DFT results

Formula & Symmetry & Functional & Shear modulus (Hill average) [GPa] & Young's modulus (Hill average) [GPa] \\
\hline
ordered Sn$_{0.25}$Ge$_{0.125}$Si$_{0.625}$ & R3m & PET-OMat-S (machine-learned potential) & 40.34 & 100.1 \\